Relaxed structures from a DFT study of interstitial H near the interface of SiO2 on the polar faces of Al0.25Ga0.75N

They can include metastable forms and reference structures, such as a clean host or a free molecule. Learned potentials proposed many of the starting structures, and made any amorphous part.

A periodic cell (Al40Ga118H13N150O146Si66, charge +1), relaxed in HSE06:
533
Lattice="11.0371 11.4701 0 -11.9201 11.4701 0 0.8757 -0.6175 24.9292" pbc="T T T"
N -2.983 7.176 0.497
N -9.175 8.838 0.458
N 2.301 8.835 0.46
N -3.424 18.651 0.5
N -6.853 11.062 0.6
N 4.626 11.062 0.6
N -2.075 4.155 0.698
N 3.298 5.715 0.73
N 0.164 6.442 0.72
N -6.055 7.932 0.7
N 5.424 7.933 0.699
N -2.515 15.627 0.695
N 2.856 17.185 0.73
N -0.277 17.915 0.719
N -5.678 16.362 0.755
N 5.799 16.362 0.758
N -1.105 1.133 0.947
N 1.037 3.391 0.863
N -0.722 9.56 0.857
N -3.693 10.32 0.859
N 7.785 10.322 0.863
N -10.034 11.884 0.882
N 1.441 11.88 0.885
N -1.547 12.603 0.942
N -4.694 13.374 0.88
N 6.784 13.373 0.885
N 0.595 14.862 0.863
N -1.162 21.033 0.858
N -7.783 14.163 0.962
N 3.693 14.162 0.966
Ga -1.183 7.709 1.239
Ga -7.382 9.299 1.223
Ga 4.095 9.3 1.222
Ga -1.623 19.182 1.24
Ga -0.323 4.696 1.348
Ga -3.449 5.406 1.257
Ga 1.923 7.029 1.275
Ga -4.257 8.51 1.312
Ga 7.22 8.513 1.315
Al -10.422 10.064 1.286
Al 1.053 10.061 1.29
Ga -8.17 12.317 1.32
Ga 3.305 12.316 1.321
Ga -0.763 16.167 1.346
Ga -3.889 16.877 1.254
Ga 1.484 18.502 1.273
Ga -2.466 2.393 1.418
Ga 2.791 3.971 1.431
Al 5.022 6.172 1.381
Al -1.99 10.854 1.442
Al 9.489 10.855 1.446
Ga -5.125 11.553 1.357
Ga 6.351 11.554 1.36
Ga -2.906 13.863 1.413
Ga 2.349 15.442 1.434
Al 4.58 17.642 1.384
Al 0.595 1.654 1.467
Al 0.152 13.123 1.467
Ga -6.009 14.64 1.508
Ga 5.468 14.64 1.511
N -3.441 5.449 3.247
N -1.202 7.718 3.219
N -7.368 9.227 3.226
N 4.109 9.227 3.228
N 1.105 9.981 3.208
N -3.882 16.92 3.246
N -1.643 19.19 3.222
N 0.665 21.452 3.207
N 0.63 1.644 3.331
N -0.307 4.69 3.293
N 5.009 6.219 3.284
N 1.975 7.012 3.263
N -4.316 8.483 3.261
N 7.162 8.485 3.265
N -2.031 10.794 3.316
N 9.447 10.794 3.321
N -5.143 11.558 3.308
N 6.335 11.558 3.313
N -8.188 12.325 3.293
N 3.288 12.324 3.295
N 0.188 13.114 3.33
N -0.748 16.16 3.292
N 4.568 17.688 3.285
N 1.535 18.482 3.261
N 2.811 3.997 3.366
N -2.943 13.876 3.357
N 8.535 13.875 3.363
N -6.008 14.676 3.42
N 5.47 14.676 3.423
N 2.369 15.468 3.369
Ga 1.034 3.439 3.946
Ga -2.085 4.212 3.926
Al 3.265 5.748 3.909
Ga 0.167 6.481 3.876
Ga -2.963 7.221 3.895
Al -6.051 7.988 3.865
Al 5.425 7.988 3.864
Al 2.386 8.757 3.883
Ga -0.694 9.498 3.86
Ga -3.815 10.273 3.914
Ga 7.662 10.274 3.916
Ga -6.9 11.019 3.918
Ga 4.575 11.02 3.919
Ga -9.964 11.798 3.872
Ga 1.511 11.796 3.876
Ga -1.593 12.593 3.928
Ga 9.886 12.594 3.93
Ga -7.795 14.126 3.948
Ga 3.683 14.125 3.949
Ga 0.592 14.906 3.947
Ga -2.525 15.68 3.924
Al -5.597 16.446 3.92
Al 5.882 16.446 3.924
Al 2.825 17.219 3.911
Ga -0.271 17.95 3.873
Ga -3.405 18.691 3.892
Al 1.949 20.227 3.881
Ga -1.133 20.97 3.861
Ga -4.707 13.342 3.969
Ga 6.769 13.343 3.971
N 3.237 5.753 5.814
N -2.952 7.244 5.849
N -6.057 8.024 5.778
N 5.418 8.024 5.78
N 2.407 8.736 5.813
N -0.701 9.509 5.809
N -9.974 11.81 5.819
N 1.501 11.808 5.824
N -5.591 16.442 5.818
N 5.889 16.441 5.821
N 2.797 17.224 5.816
N -3.395 18.714 5.85
N 1.97 20.205 5.81
N -1.14 20.981 5.815
N 1 3.445 5.878
N -2.033 4.215 5.874
N 0.189 6.449 5.854
N -3.851 10.306 5.872
N 7.627 10.308 5.882
N -6.876 11.007 5.885
N 4.601 11.007 5.889
N -1.598 12.581 5.864
N 9.882 12.582 5.872
N -4.725 13.309 5.906
N 6.751 13.308 5.908
N -7.803 14.119 5.89
N 3.676 14.117 5.891
N 0.558 14.912 5.88
N -2.475 15.684 5.874
N -0.249 17.918 5.851
Al 1.93 6.979 6.417
Al -7.328 9.251 6.443
Al 4.143 9.253 6.441
Ga 1.056 10.03 6.445
Ga -2.044 10.778 6.44
Ga 9.437 10.78 6.44
Ga 8.54 13.872 6.446
Al -0.732 16.163 6.448
Al 1.493 18.45 6.417
Ga -1.61 19.206 6.441
Ga 0.627 21.501 6.436
Ga 0.628 1.624 6.457
Ga 2.784 3.957 6.454
Al -0.292 4.694 6.452
Ga -3.395 5.464 6.516
Ga 5.013 6.244 6.491
Ga -1.173 7.742 6.454
Ga -4.299 8.505 6.491
Ga 7.177 8.504 6.483
Al -5.149 11.554 6.477
Al 6.325 11.558 6.478
Ga -8.214 12.309 6.473
Ga 3.259 12.31 6.474
Ga 0.178 13.09 6.464
Ga -2.934 13.865 6.451
Ga -6.02 14.655 6.482
Ga 5.458 14.657 6.487
Ga 2.343 15.427 6.452
Ga -3.837 16.928 6.508
Ga 4.576 17.717 6.496
N -0.292 4.658 8.341
N 1.934 6.954 8.323
N -0.733 16.132 8.336
N 1.495 18.428 8.326
N 0.662 1.578 8.402
N 2.813 3.916 8.393
N -1.198 7.766 8.402
N -7.29 9.226 8.359
N 4.181 9.229 8.358
N -10.396 10.091 8.404
N 1.067 10.089 8.411
N -2.036 10.763 8.378
N 9.445 10.764 8.395
N -5.154 11.575 8.374
N 6.322 11.575 8.384
N -8.242 12.351 8.432
N 3.234 12.35 8.435
N 0.211 13.044 8.41
N -2.938 13.853 8.373
N 8.532 13.859 8.367
N -6.051 14.697 8.44
N 5.429 14.693 8.446
N 2.374 15.385 8.389
N -1.638 19.228 8.393
N -3.438 5.44 8.471
N 5.064 6.242 8.492
N -4.339 8.478 8.457
N 7.136 8.478 8.464
N -3.881 16.909 8.467
N 4.627 17.712 8.493
Ga 0.118 6.458 8.928
Ga 2.38 8.757 8.897
Ga 9.88 12.596 8.924
Al -7.798 14.143 8.933
Al 3.68 14.144 8.937
Ga -0.314 17.923 8.924
Ga 1.955 20.228 8.903
Ga 1.038 3.386 9.039
Ga -2.06 4.164 9.02
Ga 3.28 5.679 9.023
Ga -3.815 10.278 8.991
Ga 7.652 10.28 8.97
Ga -6.908 11.036 9.011
Ga 4.559 11.036 9.013
Al -9.959 11.837 9.031
Al 1.512 11.832 9.031
Ga -1.607 12.565 8.96
Ga -4.708 13.375 9.01
Ga 6.77 13.38 9.02
Ga 0.597 14.854 9.027
Ga -2.499 15.629 9.01
Ga 2.846 17.148 9.022
Ga -1.113 20.987 9.022
Ga -2.961 7.237 9.098
Al -6.047 8.002 9.144
Al 5.415 8.001 9.123
Ga -0.7 9.533 9.065
Al -5.598 16.416 9.128
Al 5.884 16.419 9.133
Ga -3.399 18.699 9.075
N 2.364 8.682 10.83
N 9.868 12.606 10.832
N -7.83 14.19 10.773
N 3.651 14.187 10.778
N 1.93 20.154 10.842
N -2.042 4.091 10.935
N 0.159 6.479 10.851
N -3.78 10.287 10.909
N 7.704 10.283 10.928
N -1.617 12.581 10.864
N -2.483 15.575 10.928
N -0.28 17.956 10.855
N 0.993 3.294 10.994
N 3.212 5.721 11.014
N -2.939 7.236 11.039
N -6.942 11.016 11.003
N 4.535 11.015 11.012
N 1.546 11.845 10.984
N -9.932 11.852 10.988
N -4.661 13.381 10.959
N 6.82 13.37 10.978
N 0.555 14.775 10.975
N 2.769 17.186 11.006
N -3.384 18.713 11.032
N -1.063 21.027 11.03
N -6.127 8.072 11.137
N 5.35 8.084 11.142
N -0.651 9.572 11.065
N -5.603 16.4 11.097
N 5.878 16.393 11.097
Al 1.877 6.948 11.151
Al 1.448 18.419 11.151
Ga 9.486 10.832 11.321
Ga -0.277 4.671 11.521
Ga -2.043 10.826 11.531
Ga -5.12 11.578 11.505
Ga 6.346 11.586 11.518
Ga -8.119 12.457 11.459
Ga 3.345 12.457 11.458
Al 0.107 13.004 11.542
Al -2.894 13.828 11.533
Ga -0.714 16.135 11.514
Al 0.547 1.52 11.562
Ga 2.753 3.884 11.647
Ga 7.211 8.529 11.566
Al -7.523 9.327 11.648
Al 3.927 9.332 11.645
Ga -10.278 10.045 11.559
Ga 1.17 10.036 11.557
Al 8.586 13.828 11.557
Ga -6.093 14.542 11.572
Ga 5.382 14.549 11.582
Ga 2.311 15.358 11.643
Ga -3.758 16.861 11.648
Ga -3.314 5.404 11.659
Ga -1.143 7.732 11.728
Ga -4.252 8.539 11.676
Ga -1.57 19.2 11.701
Ga 4.973 6.206 11.799
Ga 4.537 17.683 11.797
O -6.815 13.492 13.038
O 4.672 13.463 13.042
O 0.173 0.821 13.136
O -8.781 9.727 13.101
O 2.639 9.697 13.092
H 2.821 3.793 13.172
H -0.929 7.85 13.246
O -0.204 12.423 13.159
O 8.859 13.513 13.24
O -2.6 13.617 13.226
H 2.364 15.251 13.166
O -0.542 16.631 13.245
H -1.458 19.358 13.232
O -0.096 5.169 13.25
O 6.47 11.257 13.274
O -4.984 11.399 13.274
O -2.781 5.251 13.374
O -3.942 8.923 13.44
O -3.223 16.836 13.374
O 7.565 8.914 13.528
O 5.03 6.139 13.634
O 4.535 17.518 13.623
O -2.395 11.052 13.705
Si -1.62 12.56 13.933
H 8.02 8.236 14.042
Si -3.977 10.415 14.022
Si 9.854 12.509 14.005
O 9.035 11.035 14.058
Si -1.395 5.259 14.185
Si 7.495 10.497 14.189
Si -1.833 16.724 14.183
Si -6.693 13.763 14.647
Si 4.765 13.774 14.647
O 2.853 19.178 14.648
O 3.303 7.73 14.691
Si -8.459 9.286 14.686
Si 2.946 9.29 14.686
O -5.527 14.911 14.8
O 5.936 14.912 14.781
O -7.088 10.074 14.929
O 4.282 10.146 14.908
Si 4.178 6.392 14.982
Si 3.704 17.829 14.967
O -8.17 14.196 15.148
O 3.286 14.196 15.144
O -1.302 4.015 15.205
O 3.055 5.245 15.222
O -1.398 6.567 15.174
O -1.771 15.476 15.201
O 2.555 16.705 15.237
O -1.805 18.023 15.191
O -0.762 1.5 15.487
O -4.546 10.486 15.544
O -1.291 12.939 15.467
O 6.794 10.425 15.633
O -6.283 12.505 15.557
O 5.192 12.521 15.569
O 1.186 3.301 15.691
O 0.708 14.721 15.669
Si 2.728 3.777 15.823
O 1.813 9.543 15.804
O -9.588 9.55 15.812
Si 2.242 15.229 15.821
O -3.733 5.6 15.893
Si -6.085 10.936 15.858
Si 5.261 10.951 15.895
O -4.128 17.046 15.923
Si -0.374 2.998 16.01
Si -0.855 14.428 15.992
Si -4.783 15.538 16.101
Si 6.684 15.558 16.074
O -6.43 6.563 16.336
Si -2.542 6.674 16.293
Si -2.93 18.107 16.331
O 5.087 6.588 16.35
O 8.656 8.248 16.483
O -2.863 8.264 16.536
O -0.985 21.105 16.637
O -0.597 9.666 16.671
O 7.714 14.495 16.718
O -3.775 14.466 16.759
Si 0.929 9.4 17.173
O -5.969 15.749 17.183
O 5.497 15.734 17.165
Si 0.542 20.863 17.161
Si 9.489 9.384 17.335
O 3.019 3.824 17.386
Si -2.041 9.393 17.374
O -6.546 10.595 17.359
O 4.75 10.6 17.369
O 2.519 15.263 17.39
O -0.842 3.088 17.57
O 8.625 10.735 17.581
O -1.29 14.533 17.559
Si 5.607 5.774 17.693
O -2.022 6.175 17.743
O -2.907 10.737 17.658
Si 5.146 17.229 17.674
O -2.422 17.658 17.788
O 1.055 7.946 17.923
O 0.646 19.413 17.919
Si -2.398 2.975 18.058
Si -2.833 14.427 18.088
O -10.044 10.546 18.225
O 1.415 10.546 18.233
O -4.565 6.275 18.501
O 6.944 6.287 18.509
O 4.403 5.651 18.75
O 3.938 17.1 18.728
Si 3.141 4.627 18.758
O 8.441 13.05 18.825
Si 2.677 16.081 18.752
O -2.059 20.373 18.834
Si -3.053 5.773 18.926
O -1.631 8.909 18.866
Si -6.542 11.037 18.913
Si 4.907 11.023 18.926
Si 8.031 11.503 18.908
O -3.01 13.055 18.894
O 1.834 5.554 18.967
Si -3.455 11.515 18.992
O 1.377 17.016 18.98
Si -3.476 17.244 18.954
O -2.899 4.159 19.058
O 6.456 11.374 19.081
O -7.444 12.376 19.102
O -3.322 15.633 19.071
O -5.027 11.445 19.214
O 4.061 12.383 19.168
Si 1.375 7.072 19.279
Si 0.948 18.544 19.283
O 3.379 3.437 19.81
O 4.452 9.738 19.817
O -7.034 9.752 19.791
Si -10.239 11.097 19.753
Si 1.231 11.097 19.762
O 2.931 14.905 19.817
O 2.099 1.173 19.97
O 2.604 7.816 20.012
O 1.653 12.643 19.973
O 2.183 19.28 20.013
Si -8.342 13.329 20.076
Si 3.127 13.334 20.108
Si -1.536 9.838 20.199
Si 9.942 9.842 20.165
O 8.646 10.785 20.223
O -0.298 10.864 20.183
O 11.181 10.866 20.154
O -2.572 6.485 20.287
O 0.096 6.887 20.275
O -2.827 10.784 20.294
O -3.003 17.956 20.313
O -0.337 18.386 20.281
Si -8.208 9.112 20.716
Si 3.261 9.106 20.726
O -9.351 10.252 20.799
O 2.134 10.26 20.804
Si -1.296 7.12 21.059
Si -1.726 18.608 21.07
O -1.435 8.712 21.331
O -1.895 20.202 21.312
O -7.578 13.36 21.495
O 3.866 13.378 21.539
O -6.127 11.224 22.106
O 5.362 11.242 22.095
O -7.837 8.67 22.24
O 3.632 8.662 22.247
O -1.386 6.459 22.566
Si -6.676 12.637 22.599
Si 4.797 12.642 22.612
O -1.809 17.954 22.58
O 5.367 4.214 23.232
O -5.329 8.64 23.18
O 6.143 8.645 23.178
O 4.926 15.691 23.23
O 0.003 4.285 23.302
O 1.564 7.308 23.264
O -0.44 15.763 23.298
O 1.131 18.783 23.26
O -1.268 1.921 23.397
O -2.693 4.106 23.403
O 2.768 4.705 23.356
O -4.079 6.259 23.411
O 7.405 6.265 23.409
O -5.488 13.422 23.378
O -1.703 13.395 23.392
O 5.982 13.427 23.393
O -3.133 15.579 23.398
O 2.324 16.174 23.358
O 1.552 0.874 23.526
Ga -5.452 10.379 23.537
Ga 6.024 10.385 23.531
O 1.116 12.343 23.526
O 4.681 6.621 23.561
O -2.743 8.331 23.585
O 8.729 8.337 23.586
Si 2.705 8.376 23.566
O -1.137 10.349 23.647
O -3.709 10.908 23.595
O 7.768 10.912 23.595
O 4.233 18.095 23.562
Si 2.273 19.851 23.56
Ga 1.204 5.568 23.693
Si -2.522 6.745 23.686
O -9.455 9.864 23.693
O 2.012 9.858 23.697
O 10.341 10.349 23.651
O -7.792 12.134 23.742
Ga -4.896 15.193 23.731
Ga 6.58 15.199 23.736
Ga 0.763 17.044 23.692
Si -2.961 18.223 23.69
Si -1.265 3.464 23.811
O 3.696 12.107 23.755
Si -1.704 14.938 23.807
Ga -0.194 0.593 23.894
Si 4.215 5.084 23.857
Si -5.326 7.239 23.853
Si 6.155 7.243 23.851
Ga -0.633 12.063 23.89
Si 3.772 16.556 23.857
Si -2.609 9.855 24.021
Si 8.868 9.859 24.024
Si -9.194 11.416 24.052
Si 2.282 11.408 24.057
H 1.939 2.753 24.769
H 0.1 9.043 24.767
H -3.855 12.725 24.786
H 7.624 12.727 24.791
H 1.5 14.223 24.768
H -0.342 20.516 24.769
H -6.811 13.58 24.879
H 4.671 13.582 24.884
